| Crystal | System | Functional | Remark | Electronic free energy relative to AcBbA BcCaB stacking with 3×10¹³ holes per cm² [meV per unit cell] | Electronic free energy relative to AcBbA BcCaB stacking with 1×10¹³ holes per cm² [meV per unit cell] | Electronic free energy relative to AcBbA BcCaB stacking with 0.3×10¹³ holes per cm² [meV per unit cell] | Electronic free energy relative to AcBbA BcCaB stacking with no carriers [meV per unit cell] | Electronic free energy relative to AcBbA BcCaB stacking with 0.3×10¹³ electrons per cm² [meV per unit cell] | Electronic free energy relative to AcBbA BcCaB stacking with 1×10¹³ electrons per cm² [meV per unit cell] |
|---|---|---|---|---|---|---|---|---|---|
| a bilayer of α-In2Se3 (fourfold side down) on α-In2Se3 (fourfold side up) midway between AcBbA BcCaB and AcBbA CaAbC stacking | sites lettered from the bottom, anions in capitals, doped by two symmetric gates, carriers at 300 K, atoms held fixed | r2SCAN+rVV10 | not checked against measurements | 19.52 | 19.89 | 19.94 | 19.94 | 19.97 | 19.99 |